DFT (r2SCAN) gives CaHfH6 in R-3m an average volume per atom of 7.5 Å3/atom.

DFT (PBE) gives ZrTi₅N₆ (zirconium titanium nitride) in C2/m, monoclinic (+2.4% [100] uniaxial strain) a theoretical VBM–CBM gap of 0.00 eV.

PET-OMat-S (machine-learned potential) predicts that W₅HfSi₉ (tungsten hafnium silicide) in Fmm2, orthorhombic has a VRH shear modulus G of 117.1 GPa and a Hill-averaged Young's modulus of 294.2 GPa.

DFT (PBEsol) predicts that W3MoO12 in P4mm (+1.5% biaxial strain in the (001) plane) (remark: doubtful) has a ΔE vs. the undeformed cell of 8.544 meV per atom.